Simulation summary

Si, (Pt_Si + F_i) complex, charge state +1 by r2SCAN (remark: such values missed their lab check; one k-point can split like atoms by about 0.3 eV; the frozen core may make Si's shifts 10 to 20% too large) => initial-state Si 2p binding-energy shift from the perfect crystal (mean over 3 atoms 2.3 Å from the defect's centre) 0.69 eV, initial-state Si 2p binding-energy shift from the perfect crystal (one atom 2.9 Å from the defect's centre) 0.84 eV, initial-state Si 2p binding-energy shift from the perfect crystal (one atom 3.8 Å from the defect's centre, the lower in value of 2 sorts there) 0.31 eV, initial-state Si 2p binding-energy shift from the perfect crystal (mean over 3 atoms 3.8 Å from the defect's centre, the higher in value of 2 sorts there) 0.37 eV, initial-state Si 2p binding-energy shift from the perfect crystal (mean over 3 atoms 4.1 Å from the defect's centre) 0.07 eV, initial-state Si 2p binding-energy shift from the perfect crystal (mean over 3 atoms 4.4 Å from the defect's centre) 0.32 eV
α-quartz SiO2 (P3221), Hf on Si's site, charge 0 by r2SCAN (remark: such values missed their lab check; the frozen core may make Si's shifts 10 to 20% too large) => initial-state Si 2p binding-energy shift from the perfect crystal (one atom 3.2 Å from the defect's centre) -0.21 eV, initial-state Si 2p binding-energy shift from the perfect crystal (mean over 3 atoms 3.3 Å from the defect's centre) -0.25 eV
4H-SiC (P63mc), interstitial N next to interstitial O, 4H polytype, charge -1, on the C site with 4 Si at 1.88 to 1.90 Å by r2SCAN (remark: such values missed their lab check) => initial-state Si 2p binding-energy shift from the perfect crystal (mean over 2 atoms 2.8 Å from the defect's centre) -0.28 eV, initial-state C 1s binding-energy shift from the perfect crystal (one atom 3.0 Å from the defect's centre, the lower in value of 2 sorts there) -0.81 eV, initial-state C 1s binding-energy shift from the perfect crystal (mean over 2 atoms 3.0 Å from the defect's centre, the higher in value of 2 sorts there) -0.72 eV, initial-state C 1s binding-energy shift from the perfect crystal (one atom 3.6 Å from the defect's centre, the lower in value of 2 sorts there) -0.60 eV, initial-state C 1s binding-energy shift from the perfect crystal (one atom 3.6 Å from the defect's centre, the higher in value of 2 sorts there) -0.53 eV
HfSiO4 (I41/amd), F on O's site next to a vacancy of O, charge +1 by r2SCAN (remark: such values missed their lab check; the frozen core may make Si's shifts 10 to 20% too large) => initial-state Si 2p binding-energy shift from the perfect crystal (one atom 0.9 Å from the defect's centre) 0.41 eV
beta-Si3N4, (Hf_Si + V_N) complex, net charge +1, on the nitrogen lattice site with 3 N–Si bonds of 1.73 Å by r2SCAN (remark: such values missed their lab check; the frozen core may make Si's shifts 10 to 20% too large) => initial-state Si 2p binding-energy shift from the perfect crystal (one atom 2.2 Å from the defect's centre) 0.94 eV, initial-state Si 2p binding-energy shift from the perfect crystal (one atom 2.3 Å from the defect's centre) 0.81 eV, initial-state Si 2p binding-energy shift from the perfect crystal (one atom 3.1 Å from the defect's centre) 0.36 eV, initial-state Si 2p binding-energy shift from the perfect crystal (one atom 3.2 Å from the defect's centre) 0.36 eV
sinoite (Si2N2O), (F_O + V_O) complex, charge state +1 by r2SCAN (remark: such values missed their lab check; the frozen core may make Si's shifts 10 to 20% too large) => initial-state Si 2p binding-energy shift from the perfect crystal (mean over 2 atoms 2.8 Å from the defect's centre, the lower in value of 2 sorts there) 0.57 eV, initial-state Si 2p binding-energy shift from the perfect crystal (mean over 2 atoms 2.8 Å from the defect's centre, the higher in value of 2 sorts there) 1.48 eV
zinc-blende SiGe (F-43m), Sn on Ge's site next to interstitial F, an ordered alloy, charge -1 by r2SCAN (remark: such values missed their lab check; one k-point can split like atoms by about 0.3 eV; the frozen core may make Si's shifts 10 to 20% too large) => initial-state Si 2p binding-energy shift from the perfect crystal (one atom 0.4 Å from the defect's centre) -0.08 eV, initial-state Si 2p binding-energy shift from the perfect crystal (mean over 3 atoms 4.0 Å from the defect's centre, the lower in value of 2 sorts there) -0.42 eV, initial-state Si 2p binding-energy shift from the perfect crystal (mean over 3 atoms 4.0 Å from the defect's centre, the higher in value of 2 sorts there) -0.30 eV